| Compound | Case | Method | Remark | Thermodynamic transition level ε(+1/0) relative to the 4H-SiC valence band maximum [eV] |
|---|---|---|---|---|
| C-on-Si substitutional center near the interface of SiO2 with the polar basal planes of 4H-SiC | 3.2 Å into the 4H-SiC from interface 1, the Si face, (0001), of 4H-SiC against SiO2, at a site bonded to 4 C | TASK | one site in one model; one charge is only metastable; the same calculation in HSE06 missed its lab check | -0.44 |